DFT results

1. WMoS4, two-dimensional crystal, biaxially strained in plane by +2%: GGA-PBE (remark: without LO-TO splitting) top zone-centre optical mode 437 cm⁻¹
2. BaCaNb2O6 (P4/mmm): GGA-PBE (remark: without LO-TO splitting) top zone-centre optical mode 656 cm⁻¹